According to PBEsol, Ag5F3Br2 (C2/m) has a lowest optical phonon at the zone centre (negative if imaginary) of 28.13 cm⁻¹. According to PBEsol, a Pb_Ga center in WCr4Ga (F-43m, No. 216) (1 out of 4) has a density of states within about 0.4 eV of the Fermi level of 0.819 states/eV per atom. According to r²SCAN, a (110) film of MgIr8 (about 12 Å thick ({100} on the underlying cubic axes), with Pt for the outermost Ir) has a density of states within about 0.2 eV of the Fermi level of 1.063 states/eV per atom. According to GW (G0W0@r2SCAN), monocalcium aluminate (CaAl2O4) (P2_1/m, No. 11) has a calculated widest gap near the Fermi level of 7.714 eV and a calculated gap between filled and empty levels of 7.714 eV.